{"formula": "ordered Sn0.5Ge0.5O2", "sg": "I-4m2, tetragonal", "xc": "DFT-PBEsol", "mean electron mass [electron masses]": 0.23}
{"formula": "ordered Ga0.5Al0.125In0.375Sb", "sg": "R3m, rhombohedral", "xc": "SevenNet-l3i5 (machine-learned potential)", "elastic constant C44 [GPa]": 13.77, "highest zone-centre vibration of the computed cell [cm⁻¹]": 260.9, "energy of mixing from GaAlSb2 and GaInSb2 in the R3m structure [meV/atom]": 0.745, "Poisson's ratio (Hill average)": 0.297, "Vickers hardness (empirical estimate) [GPa]": 2.332, "longitudinal speed of sound in a polycrystal [km/s]": 3.208}
{"formula": "platinum disulfide (PtS2)", "case": "atomically thin sheet", "xc": "WC", "ionization potential [eV]": 6.4}
{"formula": "ThCr2Si2-type BaPd2As2", "sg": "I4/mmm", "case": "neutral B interstitial, 25-atom cell, from the pure elements", "xc": "DFT-PBE", "defect formation energy [eV]": 1.2}
{"formula": "ZrTaC2", "sg": "R-3m, rhombohedral", "case": "substitutional phosphorus on the carbon site, sublattice concentration 1/14", "xc": "DFT-PBEsol", "substitution energy [eV]": 1.0}
{"formula": "cubic aluminum phosphide(110)", "case": "3.9 Å thick layer", "xc": "DFT-PBEsol", "ionization potential [eV]": 6.1}
{"formula": "MoRuAl4", "sg": "Cmmm", "case": "Pb substituting for Al (next to 9 Al, 2 Mo and 3 Ru), 1 in 24", "xc": "r2SCAN+rVV10", "density of states within about 0.4 eV of the Fermi level [states/eV per atom]": 0.764}
{"formula": "AuCuFe2Bi2", "case": "(001)-oriented film, approx. thickness 8 Å, P instead of the outermost Bi", "xc": "DFT-PBEsol", "density of states within about 0.2 eV of the Fermi level [states/eV per atom]": 1.228, "spin polarisation near the Fermi level [%]": -78.21, "largest spin moment on one atom [μB]": 3.065}
{"formula": "ThReB4", "sg": "Cmmm, orthorhombic", "xc": "DFT (LDA)", "density of states within about 0.4 eV of the Fermi level [states/eV per atom]": 0.276}
{"formula": "In6P3SbAs2", "sg": "P31m", "case": "C substituting for P, 1 in 9", "xc": "DFT-PBEsol", "lattice constant a [Å]": 7.294, "lattice constant c [Å]": 7.016, "mean distance from the doped site to its 4 nearest neighbours [Å]": 2.223, "change in volume per atom [%]": -2.947}
{"formula": "SnSiC2", "sg": "P3m1", "xc": "MACE-MPA-0+D3(BJ) (machine-learned potential)", "shear modulus (Hill average) [GPa]": 86.67, "Young's modulus (Hill average) [GPa]": 223.2, "elastic constant C11 [GPa]": 286.9, "elastic constant C12 [GPa]": 112.7, "elastic constant C13 [GPa]": 101.9, "elastic constant C33 [GPa]": 381.1}
{"formula": "ordered In0.75Ga0.25Te", "sg": "P-1, triclinic", "xc": "DFT-PBEsol", "volume [Å³ per atom]": 28}
{"formula": "manganese bismuth (MnBi)", "sg": "P6_3/mmc, hexagonal", "xc": "DFT-PBEsol", "net moment [μB per atom]": 1.7, "experimental value": "saturation moment per atom 1.9 μB (low-temperature phase (LTP), low temperature, approximate, magnetometer)"}
{"formula": "sodium selenate (Na2SeO4)", "sg": "Fddd, orthorhombic", "case": "(010) surface plane, 5.2 Å thick layer", "xc": "DFT-r2SCAN", "mean distance to the nearest neighbour [Å]": 1.848, "distance between the film's outermost nuclei [Å]": 4.381, "shortest distance between two atoms [Å]": 1.646}
{"formula": "α-tungsten disilicide(001)", "case": "3.9 Å thick layer", "xc": "DFT-PBE", "density of states within about 0.2 eV of the Fermi level [states/eV per atom]": 1.094}
{"formula": "ordered Hg0.5Zn0.5S(11-20)", "sg": "P3m1, trigonal", "case": "7.9 Å thick layer", "xc": "DFT-PBEsol", "surface energy [J/m²]": 0.3}